Simulation summary

| formula | symmetry | case | method | remark | result |
|---|---|---|---|---|---|
| cubic diamond (carbon) | - | Mg–vacancy pair, +1 charge state, S = 3/2, approximate C2h symmetry | HSE06 | a state with opposed spins is lower; the ground state is unsure | net spin on all the C atoms 2.85 electrons; net spin on all the Mg atoms 0.15 electrons |
| 4H-silicon carbide | P6<sub>3</sub>mc | O interstitial complexed with a Si-on-C antisite, 4H host, S = 1/2 center on the quasi-cubic carbon lattice site, net charge +1, near-C1 geometry | HSE06 | this charge is never the stable one | net spin on all the C atoms 0.27 electrons; net spin on all the O atoms 0.08 electrons; net spin on all the Si atoms 0.65 electrons |
| β-gallium(III) oxide | - | C interstitial, +1 charge state, S = 1/2, symmetry close to C1 | HSE06 | this charge is never the stable one | net spin on all the C atoms 0.66 electrons; net spin on all the Ga atoms 0.09 electrons; net spin on all the O atoms 0.25 electrons |
| low quartz (silica) | - | Na interstitial complexed with a substitutional C impurity at the Si site, 0 charge state, S = 1/2, symmetry close to C1 | DD-PBE0 on HSE06 geometries | - | net spin on all the C atoms 0.69 electrons; net spin on all the Na atoms 0.00 electrons; net spin on all the O atoms 0.28 electrons; net spin on all the Si atoms 0.03 electrons |
| monoclinic hafnia | P2<sub>1</sub>/c | substitutional S impurity at the O site complexed with a substitutional C impurity at the O site, +1 charge state, spin-1/2, at O sites with 3 and 3 Hf neighbors at average distances of 2.08 and 2.08 Å respectively, near-C1 symmetry | HSE06 | - | net spin on all the C atoms 0.63 electrons; net spin on all the Hf atoms 0.11 electrons; net spin on all the O atoms 0.15 electrons; net spin on all the S atoms 0.11 electrons |
| β-silicon nitride | - | substitutional Ti impurity at the Si site complexed with a substitutional C impurity at the Si site, q = -1, S = 1/2, approximate Cs symmetry | DD-PBE0 on HSE06 geometries | - | net spin on all the C atoms 0.01 electrons; net spin on all the N atoms 0.08 electrons; net spin on all the Si atoms 0.04 electrons; net spin on all the Ti atoms 0.87 electrons |
| monoclinic zirconium dioxide | - | substitutional Si impurity at the Zr site complexed with a substitutional C impurity at the O site, S = 1/2 center of charge +1 and roughly C1 symmetry, on the O site coordinated by 4 Zr at 2.21 Å on average | r2SCAN on HSE06 geometries | this charge is never the stable one | net spin on all the C atoms 0.72 electrons; net spin on all the O atoms 0.22 electrons; net spin on all the Si atoms 0.02 electrons; net spin on all the Zr atoms 0.04 electrons |